| formula | case | theory | remark | result |
|---|---|---|---|---|
| α-cristobalite SiO2(101) with 4.9 single silanols per nm² | reaction O-H* + SiMe3(NMe2) → O-SiMe2(NMe2)* + CH4 (first ligand exchange), 1.63 nm² cell | rev-vdW-DF2//r2SCAN+rVV10 | not checked against measurements | reactant adsorption energy (negative if bound) -0.92 eV; E<sub>rxn</sub> (separated products vs. separated reactants) -1.75 eV; reaction energy from separated reactants to separated products, best site found -1.95 eV; energy of the adsorbed products relative to the separated reactants, before desorption -1.80 eV; product desorption energy 0.05 eV |
| Si(100)-(2×1) fully terminated by H–Si–Si–NH<sub>2</sub> dimers, all oriented the same way along the row | reaction NH2* + aniline → NHPh* + NH3 (surface group's replacement), 1.18 nm² cell | rev-vdW-DF2//r2SCAN+rVV10 | not checked against measurements | E<sub>ads</sub> before reaction (negative = bound) -0.61 eV; energy of reaction ΔE<sub>r</sub> (reactants and products both separated) -0.22 eV; overall reaction energy at the most favourable site found (isolated reactants → isolated products) -0.32 eV; reaction energy ΔE<sub>r</sub> before product desorption, referenced to the separated reactants -0.58 eV; gaseous product desorption energy 0.36 eV |
| Si<sub>0.5</sub>Ge<sub>0.5</sub>(100)-(2×1), with one F on each dimer atom | etch step F2(g) → F (on its neighbour Si and a further Si) + F (on its neighbour Si), with the surface's Si-Si parted (the first reaction of F2 near the Ge-Si dimer bond of (*Si)2(*SiF)GeF), at a site where one Ge atom starts bonded to F at 1.74, Si at 2.40, Si at 2.41, Si at 2.46 Å, 1.22 nm² cell | r2SCAN+rVV10 | not checked against measurements; one random arrangement of the alloy | reactant adsorption energy before reaction (negative means binding) -0.21 eV; ΔE<sub>rxn</sub> (separated reactants → product) -6.38 eV |
| H-covered Si0.75Ge0.25(001)-2×1, strained to the lattice of Si (−1.0%) | reaction Ge2H6(g) + H* → GeH3* + GeH4(g) (exchange with a surface group; the molecule's Ge atom gives one of its own H atoms to the leaving group, and takes the surface's) at a surface Si atom, 2.36 nm² cell | rev-vdW-DF2//r2SCAN+rVV10 | not checked against measurements; one random arrangement of the alloy | reactant adsorption energy (negative if bound) -0.34 eV; E<sub>rxn</sub> (separated products vs. separated reactants) -0.16 eV; energy of the adsorbed products relative to the separated reactants, before desorption -0.31 eV; product desorption energy 0.15 eV |
| hydroxylated monoclinic-phase HfO<sub>2</sub> (001), bridging OH site density 7.6 per nm² | reaction O-H* + SiMe3(NMe2) → O-SiMe3* + HNMe2 (first ligand exchange), 1.06 nm² cell | ωB97M-V//r2SCAN+rVV10 | not checked against measurements | reactant adsorption energy (negative if bound) -0.95 eV; E<sub>rxn</sub> (separated products vs. separated reactants) -1.12 eV; energy of the adsorbed products relative to the separated reactants, before desorption -1.55 eV; product desorption energy 0.43 eV |
| α-phase Al<sub>2</sub>O<sub>3</sub>(0001) surface after hydroxylation, with an areal density of bridging OH of 15.3 nm⁻² | reaction O-H* + AlCl3 → O-AlCl2* + HCl (first ligand exchange), 1.37 nm² cell | ωB97M-V//r2SCAN+rVV10 | not checked against measurements | reactant adsorption energy (negative if bound) -2.99 eV; E<sub>rxn</sub> (separated products vs. separated reactants) -1.64 eV; reaction energy from separated reactants to separated products, best site found -1.89 eV; energy of the adsorbed products relative to the separated reactants, before desorption -2.16 eV; product desorption energy 0.51 eV |
| Ge(100)-(2×1), with one Cl on each dimer atom | etch step (*Ge)GeCl3 + Cl(g) → *Ge• + GeCl4(g) (Cl• breaking the last Ge-Ge back bond; once the site has reacted with 2 Cl2), 1.28 nm² cell | r2SCAN+rVV10 | not checked against measurements; includes the strain of a crowded layer; without the halogen atom's spin-orbit coupling | reactant adsorption energy before reaction (negative means binding) -0.33 eV; reaction energy at infinite separation of both reactants and products -3.18 eV; ΔE from separated reactants to adsorbed products, prior to desorption -3.52 eV |
| strained H/GaN(0001) (ε<sub>∥</sub> = +1.5%, H-covered away from the active site) | reaction NH3(g) + CH3* → NH2* + CH4(g) (exchange with a surface group; the molecule's H atom bonds to the surface group's C atom, and the rest of the molecule stays on the surface) at a surface Ga atom, H on three top atoms in four, a neighbouring Ga bears H, 1.08 nm² cell | HSE06-D3(BJ)//r2SCAN+rVV10 | not checked against measurements | reactant adsorption energy (negative if bound) -1.93 eV; E<sub>rxn</sub> (separated products vs. separated reactants) -0.59 eV; energy of the adsorbed products relative to the separated reactants, before desorption -0.62 eV; product desorption energy 0.03 eV |
| β-Si3N4(0001) with 6.0 NH2 and 6.0 NH per nm² | etch step (*N)2(*NH)GeF + HF(g) → (*N)2GeF2···*NH2 (HF adding across the Ge-N back bond (to *NH); Ge in place of the reacting Si atom), 1.50 nm² cell | r2SCAN+rVV10 | not checked against measurements | E<sub>ads</sub> of the reactant (negative if bound) -0.78 eV; ΔE (separated reactants → product) -0.23 eV |